Simulation summary

K1 Sb1 Se2 (P2/c) / r²SCAN / hole eff. mass (directional harmonic avg.) 1.389 m_e
Ge2 Hf1 O8 Zr1 (I-4m2) / LDA / hole eff. mass (directional harmonic avg.) 2.295 m_e
Mo3 S5 Se1 (Cm) / GLLB-SC / hole eff. mass (directional harmonic avg.) 0.761 m_e
AlIn2Ga3N6 (C2/m) / r2SCAN+D3(BJ) (remark: doubtful) / hole eff. mass (directional harmonic avg.) 0.583 m_e
Mo1 S1 Se1 (Pm), free-standing 2D crystal, thickness of 2 layers / LDA / hole eff. mass (directional harmonic avg.) 0.881 m_e
Al5PAs3Sb (Cm) / r2SCAN+D3(BJ) / hole eff. mass (directional harmonic avg.) 0.345 m_e
Cu2 Ga1 In1 O16 W4 (C2) / PBEsol / hole eff. mass (directional harmonic avg.) 1.722 m_e / CuInW2O8–CuGaW2O8 mixing energy (C2/c endmembers as reference) 6.965 meV/atom
Hf1 S6 Sr2 Zr1 (I4/m) / BLYP (remark: doubtful) / hole eff. mass (directional harmonic avg.) 0.313 m_e
Ge2 Se1 Te1, free-standing 2D crystal / PBE / hole eff. mass (directional harmonic avg.) 0.264 m_e / mixing enthalpy ΔH_mix with respect to GeTe and GeSe in the same 2D structure 7.025 meV/atom
S1 Se1 Te2 Zn4 (P-42m) / PBEsol / hole eff. mass (directional harmonic avg.) 0.206 m_e / arithmetic mean of the Voigt and Reuss shear moduli 27.19 GPa / Young's modulus (Voigt–Reuss–Hill average) 70.77 GPa / ω_max(Γ) of the simulation cell 268.6 cm⁻¹ / Zn4Se3S–Zn4Te3S mixing energy (P-43m endmembers as reference) 12.92 meV/atom / Poisson's ratio (Voigt–Reuss–Hill average) 0.301
K4ZnAsP (R3m) / r²SCAN (remark: doubtful) / hole eff. mass (directional harmonic avg.) 2.435 m_e
Ge1 N4 Si1 Zn2 (Pc) / PBE / hole eff. mass (directional harmonic avg.) 0.658 m_e
ScAlMgO4 (R3m) / r²SCAN (remark: doubtful) / hole eff. mass (directional harmonic avg.) 2.087 m_e
Ga1 Li1 O2 (P41212) / r²SCAN (remark: doubtful) / hole eff. mass (directional harmonic avg.) 6.722 m_e
Ba1 O6 Sn1 Sr1 Zr1 (I-4) / PBEsol (remark: doubtful: two programs disagree under PBEsol) / hole eff. mass (directional harmonic avg.) 2.486 m_e
2H-PbI2 (P-3m1), free-standing 2D crystal, 1 ML / PBE+D3(BJ) / hole eff. mass (directional harmonic avg.) 1.160 m_e
Al1 O3 Sc1 (R-3c) / AM05 / hole eff. mass (directional harmonic avg.) 0.893 m_e
Cd6 Hg2 Mg1 Se10 Zn1 (P1) / PBEsol / hole eff. mass (directional harmonic avg.) 0.111 m_e / Cd3HgZnSe5–Cd3HgMgSe5 mixing energy (Cm endmembers as reference) -0.049 meV/atom
In4 N12 Sc3 Y5 (I-4m2) / r2SCAN+rVV10 / hole eff. mass (directional harmonic avg.) 0.368 m_e / Sc2InN3–Y2InN3 mixing energy (P4/mmm endmembers as reference) 28.91 meV/atom
cubic perovskite LaAlO3 / TPSS (remark: doubtful) / hole eff. mass (directional harmonic avg.) 0.878 m_e
Al5 As2 P2 Sb1 (P1) / r²SCAN / hole eff. mass (directional harmonic avg.) 0.419 m_e
Na3TaNb2O9 (P-3m1) / PBE (remark: doubtful) / hole eff. mass (directional harmonic avg.) 1.638 m_e
Ba1 O6 Sn1 Sr1 Ti1 (I-4) / revPBE (remark: doubtful) / hole eff. mass (directional harmonic avg.) 1.321 m_e
GaBAl2As2Sb2 (Cm) / r²SCAN / hole eff. mass (directional harmonic avg.) 0.150 m_e
Sb2 Te3 (R-3m), free-standing 2D crystal, thickness of 3 layers / PBE+D3(BJ) (remark: doubtful: the gap is so narrow that the bands may be inverted) / hole eff. mass (directional harmonic avg.) 0.272 m_e
Hf2 S10 Zr3 (C2/m) / vdW-DF-cx (remark: doubtful: differences from other cells or methods may come from unequal k-meshes, smearings or other settings) / hole eff. mass (directional harmonic avg.) 0.773 m_e
Al2AsSb (R3m) / r²SCAN / hole eff. mass (directional harmonic avg.) 0.227 m_e
Li1 Na3 Nb4 O12 (R3) / PBEsol (remark: doubtful) / hole eff. mass (directional harmonic avg.) 3.457 m_e
Pt1 S4 Sn1 (C2/m), free-standing 2D crystal, thickness of 2 layers / LDA / hole eff. mass (directional harmonic avg.) 0.455 m_e
Al2 Ga1 N4 Sc1 (Pm) / optB88-vdW / hole eff. mass (directional harmonic avg.) 2.977 m_e
Al4TeSSe2 (P3m1) / PBE+D3(BJ) / hole eff. mass (directional harmonic avg.) 0.310 m_e / arithmetic mean of the Voigt and Reuss shear moduli 18.73 GPa / Young's modulus (Voigt–Reuss–Hill average) 46.75 GPa / ω_max(Γ) of the simulation cell 461.6 cm⁻¹ / Al2TeSe–Al2SSe mixing energy (P-6m2 endmembers as reference) 20.75 meV/atom
Al1 Ga2 In5 P8 (Pm) / PBEsol / hole eff. mass (directional harmonic avg.) 0.174 m_e